## Sc3Ga, (10-10)-oriented slab, about 11 Å thick, with Mg for the outermost Sc
DFT-PBEsol results
work function Φ: 3.52 eV

## Pt4AgCu5, (101)-oriented slab, about 8 Å thick ({501} on the underlying tetragonal axes)
DFT-r2SCAN results
work function Φ: 4.87 eV

## Ti2PtAl3 (P63/mmc), (10-10) surface, 13.4 Å film
DFT-PBEsol results
work function Φ: 4.03 eV

## Sr3Au2Sn2(001) surface (C2/m), 7.6 Å film
DFT-r2SCAN results
work function Φ: 3.20 eV

## Nb3W4Mo (P4mm), (110) surface, 4.5 Å film
DFT-HSE06 results
work function Φ: 4.52 eV

## TaRuAu(110) surface (I4mm), 11.7 Å film
LAK results
work function Φ: 4.70 eV

## V4Ru4Ir5(101) surface (I4/m), 10.5 Å film
DFT-r2SCAN results
work function Φ: 4.58 eV

## Mg4In4Sn(001) surface (I4/mmm), 8.8 Å film
DFT-PBEsol results
work function Φ: 3.92 eV

## BaPd2GaSb(100) surface (P4/nmm), 9.3 Å film
DFT-HSE06 results
work function Φ: 3.54 eV

## Rh5NiIn6(001) surface (P2/m), 13.7 Å film
DFT-HSE06 results
remark: doubtful: the k-mesh, or the interpolation on it, may be too coarse
work function Φ: 4.59 eV

## Ta3NbMn2(110) surface (P4/mmm), 8.7 Å film
DFT-r2SCAN results
work function Φ: 4.56 eV

## Au7Cu2(10-10) surface (P-62m), 20.0 Å film
r2SCAN+D3(BJ) results
work function Φ: 5.09 eV

## Ba6Pt2Au (P-31m), (10-10) surface, 20.5 Å film
DFT-HSE06 results
work function Φ: 2.27 eV

## Co3PdNi(010) surface (Cmcm), 11.2 Å film
MS-B86bl results
work function Φ: 4.28 eV

## VTaO4(001) surface (P2_1/c), 10.0 Å film
DFT-PBEsol results
work function Φ: 4.34 eV

## SrRuGa(101) surface (P4/nmm), 15.1 Å film
HSEsol results
work function Φ: 3.76 eV

## Sr2As (I4/mmm), (100) surface, 7.1 Å film
DFT-PBEsol results
work function Φ: 2.62 eV

## V3W3N4 (P4mm), (110) surface, 6.1 Å film
MS-B86bl results
work function Φ: 3.66 eV

## Y4Ge2N (I4/mmm), (001) surface, 15.1 Å film
DFT-r2SCAN results
work function Φ: 2.70 eV

## HfTiMnRh (P4mm), (110) surface, 4.4 Å film
DFT-PBEsol results
work function Φ: 4.05 eV

## OsAl2(001) surface (I4/mmm), 8.3 Å film
rSCAN results
work function Φ: 3.11 eV

## Ti2Al(10-10) surface (P-62m), 8.7 Å film
DFT-PBEsol results
work function Φ: 3.45 eV

## SrSn2Te3(010) surface (C2/m), 6.8 Å film
DFT-r2SCAN results
work function Φ: 4.98 eV

## TiAuAl(11-20) surface (P-6m2), 8.7 Å film
DFT-HSE06 results
work function Φ: 4.64 eV